Calculated properties

[r2SCAN + harmonic transition-state theory] a C dangling bond (backed by three Si) near the interface of SiO2 on the polar faces of 4H-SiC, 0.8 Å into the 4H-SiC from interface 2, the C face, (000-1), of 4H-SiC against SiO2, total charge 0, reaction: C• + H2O → C-OH + H (remark: one path at one site in one model; only H's modes are counted; no tunnelling; not checked against measurements): forward H/D kinetic isotope effect at 125 °C = 7.8, forward H/D kinetic isotope effect at 400 °C = 3.3, hydrogen/deuterium rate ratio of the back reaction at 125 °C = 1.2, hydrogen/deuterium rate ratio of the back reaction at 400 °C = 1.3
[r2SCAN + harmonic transition-state theory] an O vacancy near the interface of Al2O3 on Ga-terminated GaAs(001), 1.1 Å into the amorphous Al2O3 from interface 1, the upper cation-terminated (001) face of GaAs against Al2O3, total charge +1, reaction: H in the O vacancy → the vacancy + H on a nearby anion (remark: one path at one site in one model; only H's modes are counted; no tunnelling; not checked against measurements): forward H/D kinetic isotope effect at 125 °C = 1.9, forward H/D kinetic isotope effect at 400 °C = 1.6, hydrogen/deuterium rate ratio of the back reaction at 125 °C = 5.2, hydrogen/deuterium rate ratio of the back reaction at 400 °C = 2.8
[r2SCAN + harmonic transition-state theory] O vacancy in the vicinity of the a-In2O3/a-HfO2 interface, 0.0 Å into the amorphous HfO2 from interface 1, total charge +1, reaction: H in the O vacancy → the vacancy + H on a nearby anion (remark: one path at one site in one model; may include a change elsewhere in the stack; more than one step, with one saddle converged; only H's modes are counted; no tunnelling; not checked against measurements): forward H/D kinetic isotope effect at 125 °C = 1.5, forward H/D kinetic isotope effect at 400 °C = 1.5
[r2SCAN + harmonic transition-state theory] a regular Si-Si bond near the interface of nitrided SiO2 on Si(001), 1.2 Å into the Si from interface 1, total charge 0, reaction: Si-Si + NH3 → Si-NH2 + H-Si (remark: one path at one site in one model; only H's modes are counted; no tunnelling; not checked against measurements): forward H/D kinetic isotope effect at 125 °C = 5.4, forward H/D kinetic isotope effect at 400 °C = 2.8, hydrogen/deuterium rate ratio of the back reaction at 125 °C = 2.0, hydrogen/deuterium rate ratio of the back reaction at 400 °C = 1.6
[r2SCAN + harmonic transition-state theory] O vacancy in the vicinity of the a-InGaZnO4/a-SiO2 interface, 3.3 Å into the amorphous InGaZnO4 from interface 1, total charge +1, reaction: H in the O vacancy → the vacancy + H on a nearby anion (remark: one path at one site in one model; the reactants have a lower arrangement; only H's modes are counted; no tunnelling; not checked against measurements): forward H/D kinetic isotope effect at 125 °C = 1.8, forward H/D kinetic isotope effect at 400 °C = 1.6